DFT-r2SCAN gives orthorhombic Cs₂C₃HO₃N₃·2H₂O (space group Imm2) a slope of Eg versus pressure of -24.4 meV/GPa, a theoretical band gap volume deformation potential of 0.51 eV, a theoretical hydrostatic deformation potential of the lowest direct gap (dE/d ln V) of -0.17 eV and a bulk modulus B of 21.0 GPa.